Calculated properties

Crystal & Space group & System & Theory & Volume that one added S atom takes up [Å³] & Change of the cell's net moment with one S atom added [μB] \\
\hline
Y-Co-Ga compound Y$_4$CoGa$_{12}$ & Im-3m, No. 229 & $\mathrm{S_{i}}$ defect & r2SCAN & 28.8 & 0.00 \\
Mo-Ga compound Mo$_8$Ga$_{41}$ & R-3, No. 148 & $\mathrm{S_{i}}$ defect & r2SCAN & 22.3 & 0.00 \\
PdGe$_{64}$ (palladium germanide) & R-3m, No. 166 & $\mathrm{S_{i}}$ defect & r2SCAN & 25.1 & 0.00 \\
NiPt$_3$Si$_4$ (nickel platinum silicide) & P2$_1$/m, No. 11 & $\mathrm{S_{i}}$ defect & r2SCAN & 24.6 & 0.00 \\